crystal  symmetry  system  theory  remark  result
ordered MgS₀.₅Se₀.₅  I4̄2d, tetragonal  -  M06-SX  -  calculated widest gap in the density of states around E_F 4.250 eV; calculated energy gap between occupied and unoccupied states 4.250 eV
ordered UO₂Br₀.₅Cl₀.₅  -  2D slab  TASK  -  ionization potential (IP) 5.86 eV
NaHf₃O₆  Cm, monoclinic  -  r2SCAN  -  volume 12.4 Å³ per atom
scheelite-type calcium molybdenum oxide  -  substitutional phosphorus on the oxygen site (P_O), 1 in 16  HSE06  -  cell parameter a 5.365 Å; lattice parameter c 11.82 Å; average distance from the impurity site to its closest neighbour 2.231 Å; change in average atomic volume 7.949 %
TiCo₂  Pnma, orthorhombic  -  PBEsol  -  ρ 7.939 g/cc; ⟨d_NN⟩ 2.416 Å; cell parameter a 4.906 Å; lattice parameter b 3.867 Å; lattice parameter c 7.309 Å; average nearest-neighbor distance around Co (CN = 12) 2.563 Å
Cu6Zn  R-3  (11-20) surface, 10.1 Å film  r2SCAN  -  E_surf 1.76 J/m^2
Sr₂RuRhGe₂  P4̄m2, tetragonal  neutral strontium vacancy (V_Sr), 24-atom cell, from the pure elements  PBEsol  -  defect formation energy 2.06 eV
In₃Se₂  R3̄m, rhombohedral  -  LDA  -  density of electronic states g(E) within roughly 0.4 eV on either side of the Fermi level 0.279 states/eV per atom
ordered MoSSe₀.₅Te₀.₅  -  2D slab  r2SCAN  doubtful  ionization potential (IP) 5.25 eV
Sb₃Se₄  R3̄m, rhombohedral  2D slab, 2 layers  HSE06+D3(BJ)  -  density of electronic states g(E) within roughly 0.2 eV on either side of the Fermi level 0.352 states/eV per atom
SrSiO3  Pm-3m  -  M11  -  calculated widest gap in the density of states around E_F 11.14 eV; calculated energy gap between occupied and unoccupied states 11.14 eV
Sc₃Co₂RhPt₆  C2/m, monoclinic  -  SOGGA11  -  net magnetization 0.32 μ_B/atom
Sn₂SbSe₄  Fdd2, orthorhombic  -  PET-OMAD-S (machine-learned potential)  -  B_0 45 GPa
Ir₄Rh₅  I4/mmm, tetragonal  -  r2SCAN  -  density of electronic states g(E) within roughly 0.2 eV on either side of the Fermi level 0.997 states/eV per atom
Ta8Ag  I4/mmm  In substituting for Ag, 1 in 5  N12  -  density of electronic states g(E) within roughly 0.4 eV on either side of the Fermi level 0.953 states/eV per atom
Cr2Rh3Zn  P4/mmm  -  PBEsol+DMFT  -  maximum PM-phase persistent d-shell moment 2.820 Bohr magnetons; largest instantaneous d-electron local moment 3.245 Bohr magnetons
Mn₈FeCoPt₆  Fmmm, orthorhombic  -  PET-OMat-S (machine-learned potential)  not the ground state  B_0 109 GPa
Ti₂Si₃  Fmmm, orthorhombic  substitutional arsenic on the silicon site (As_Si) (site 1 of 2), 1 in 18  r²SCAN+SOC  -  density of electronic states g(E) within roughly 0.4 eV on either side of the Fermi level 0.357 states/eV per atom
Pt₂AgCu₄  R3m, rhombohedral  (112̄0) facet, 4.0 Å film  r²SCAN+D3(BJ)  -  workfunction 4.73 eV
Y5PtSe4  I4/mmm  (100) surface, 8.0 Å film  r2SCAN  -  workfunction 3.11 eV
PdSbF₆  Fm3̄m, cubic  (001) facet, 12.5 Å film  PBEsol  -  density of electronic states g(E) within roughly 0.2 eV on either side of the Fermi level 0.565 states/eV per atom
CaF2-type iron disilicide  -  (110) facet, 5.7 Å film  TM  -  E_surf 1.93 J/m^2
TaO2I  Cmcm  sheet, 1 layer  SevenNet-0+D3(BJ) (machine-learned potential)  -  energy of cleavage 0.28 J/m^2
SrAuP  P6̄m2, hexagonal  (112̄0) facet, 6.4 Å film  vdW-DF2  doubtful  workfunction 3.36 eV
Ag2PO4  Fddd  (001) surface, 8.9 Å film  PBEsol  -  workfunction 6.74 eV
InGa₂Al₃P₆  P4̄m2, tetragonal  neutral interstitial gallium (Gaᵢ), 24-atom cell, from the pure elements  r²SCAN+D3(BJ)-ATM  -  defect formation energy 3.47 eV
Ir₄Pt₅  I4/mmm, tetragonal  neutral platinum vacancy (V_Pt) (next to 6 Ir and 6 Pt), 27-atom cell, Ir-rich  r2SCAN  -  defect formation energy 0.95 eV
Ba₅Bi₂O₂  C2/m, monoclinic  (010) facet, 11.1 Å film  N12  doubtful: it includes the strain energy of another functional's geometry  E_surf 0.35 J/m^2
Cd3Zn2S5  C2  (100) surface, 13.4 Å film  HISS  -  calculated energy gap 2.56 eV
ZnCd₅S₂SeTe₃  Cm, monoclinic  -  HSE06  -  formation enthalpy -0.64 eV per atom
BaAg3In4  P4/mmm  Rb substituting for Ba, 1 in 4  PBEsol  -  substitutional energy 1.60 eV
Ga4P3Sb  I-42m  (100) surface, 8.4 Å film  HSE06  doubtful: the cells may differ in a second way, such as a distortion that only some of them made, so their differences needn't come from the stated change  calculated energy gap 0.24 eV